First-principles data

Calculations on a (111)-oriented surface of intermetallic YGa3 (Pm-3m, No. 221) (t_film = 14.6 Å) with vdW-DF-cx yield a work function of 4.11 eV.
With GGA-PBEsol, we obtain for La4GeP2Se (P2/m, No. 10) a density of states within about 0.4 eV of the Fermi level of 0.343 states/eV per atom.
Calculations on a (100)-oriented surface of AuSnAs (gold tin arsenide) (C2, No. 5) (t_film = 10.0 Å) with GGA-PBEsol yield a surface energy of 0.44 J/m².
Calculations on a (110)-oriented surface of intermetallic LaIr2Al3 (Cmcm, No. 63) (t_film = 18.5 Å) with N12 yield a density of states within about 0.2 eV of the Fermi level of 0.541 states/eV per atom.
With GGA-PBEsol, we obtain for TiRhAs (F-43m) a lowest optical phonon at the zone centre (negative if imaginary) of 220.8 cm⁻¹, a mean electronic relative permittivity of 18.57, a long-wavelength refractive index (mean over directions) of 4.309 and a birefringence (extraordinary less ordinary index) of 0.000.
Calculations on a neutral Si antisite on the Li site (Si_Li) in Li2BaSiTe4 (I-42m, No. 121) (32-site supercell) with r2SCAN meta-GGA yield a mean outward shift of the defect site's first shell of neighbours of 0.008 Å and a largest shift of a host atom of 0.196 Å.
Calculations on a neutral Ag antisite on the Mg site (Ag_Mg) (next to 4 Ag, 7 Mg and 3 Rh) in intermetallic Mg6RhAg2 (P-3m1, No. 164) (36-site supercell) with HSE06 hybrid DFT yield a density of states within about 0.4 eV of the Fermi level of 0.309 states/eV per atom.
Calculations on NiB (C2/c) with MS-B86bl yield a density of states within about 0.4 eV of the Fermi level of 0.460 states/eV per atom.
With r2SCAN meta-GGA, we obtain for a neutral vacant Pd site (Vac_Pd) (10-fold site) in intermetallic BaPt4Pd8 (C2/m, No. 12) (26-site supercell) a mean outward shift of the defect site's first shell of neighbours of -0.024 Å and a largest shift of a host atom of 0.183 Å.
Calculations on a neutral vacant Ba site (Vac_Ba) in Ba2CdTeO6 (Fm-3m, No. 225) (supercell size: 30 atoms, reference: pure elements) with r²SCAN+D3(BJ) yield a formation energy of 10.49 eV.
Calculations on a (100)-oriented surface of intermetallic Au3Ag7 (C2/m, No. 12) (t_film = 7.9 Å) with GGA-PBEsol yield a density of states within about 0.2 eV of the Fermi level of 0.304 states/eV per atom.
With r2SCAN meta-GGA, we obtain for CuGeNO (Pmc2_1, No. 26) a volume of 13.2 Å³ per atom.
With DFT-LDA, we obtain for a (101)-oriented surface of Ca3Ga2O6 (calcium gallium oxide) (I4/mmm, No. 139) (t_film = 11.1 Å) an electron affinity of 3.67 eV.
Calculations on Pd3V2S8 (palladium vanadium sulfide) (P-3m1, No. 164) with PET-MAD-S 1.6+D3(BJ) (machine-learned potential) (remark: doubtful: it relaxed to a cell whose proportions differ from the given one's by over 8%) yield a shear modulus (Hill average) of 10.72 GPa, a Young's modulus (Hill average) of 28.60 GPa, an elastic constant C11 of 39.98 GPa, an elastic constant C12 of 16.83 GPa, an elastic constant C13 of 23.73 GPa and an elastic constant C33 of 57.83 GPa.
With r²SCAN+rVV10, we obtain for Si substituting for Al in Ti2IrPtCu2Al2 (P-4m2) (1 in 8) a substitution energy of 0.53 eV.
Calculations on a sheet of Sn2Te2Se (R-3m, No. 166) (2 monolayers) with DFT-LDA yield a work function of 4.96 eV.
Calculations on a neutral In antisite on the Pd site (In_Pd) (site 4 of 4) in Pd9In2Sb (palladium indium antimonide) (P4/mmm, No. 123) (supercell size: 24 atoms, reference: pure elements) with MS1 (remark: doubtful: it includes the strain energy of another functional's geometry) yield a formation energy of -0.43 eV.
Calculations on Gd at the Y position (Gd_Y) in intermetallic YPt3Ga3 (R-3, No. 148) (1 in every 4 substituted) with r2SCAN meta-GGA yield a substitution energy of 0.27 eV.
With PET-OMat-S (machine-learned potential), we obtain for a (100)-oriented surface of intermetallic HfPtNiZn (I-4m2, No. 119) (t_film = 9.9 Å) a surface energy of 1.69 J/m².
Calculations on BaSn2Ge2 (I4/mmm) with HSE06 hybrid DFT yield a density of states within about 0.2 eV of the Fermi level of 0.349 states/eV per atom.
Calculations on a (10-10)-oriented surface of AlTiSiN (P6_3mc, No. 186) (t_film = 12.3 Å) with PET-OMAD-S (machine-learned potential) (remark: doubtful: the cells may differ in a second way, such as a distortion that only some of them made, so their differences needn't come from the stated change) yield a surface energy of 1.51 J/m².
With HSE06 hybrid DFT, we obtain for a (100)-oriented surface of GdOs2Si2 (gadolinium osmium silicide) (I4/mmm, No. 139) (t_film = 4.1 Å) (remark: doubtful: it includes the strain energy of another functional's geometry) a surface energy of 2.55 J/m².
Calculations on a neutral La antisite on the Co site (La_Co) in intermetallic LaCoGa6 (P4/mmm, No. 123) (32-site supercell) with r2SCAN meta-GGA yield a density of states within about 0.4 eV of the Fermi level of 0.395 states/eV per atom.
With r²SCAN+SOC, we obtain for intermetallic Y4PtAu3 (Pmm2, No. 25) a density of states within about 0.4 eV of the Fermi level of 0.609 states/eV per atom.